Calculated properties

crystal & case & functional & remark & ¹⁷O NMR quadrupolar coupling parameter C_Q [MHz] & electric field gradient asymmetry parameter \\
\hline
amorphous InGaZnO$_4$ with a low mass density of 4.75 g cm⁻³ & O atom (bonded to 1 In, 1 Ga and 1 Zn; 3.73 Å from the defect) at interstitial H (charge +1; as a hydroxyl; nearest metals Ga at 2.5 Å, Ga at 2.7 Å, In at 2.8 Å, Ga at 3.3 Å and Ga at 3.9 Å) & DFT (r2SCAN) & such values missed their lab check; a learned potential made the glass; includes a lasting rearrangement of the glass & 5.70 & 0.38 \\